Calculated properties

TlLaSTe in R3m was studied in PBEsol (remark: without LO-TO splitting), where its highest zone-center phonon equals 193 cm-1.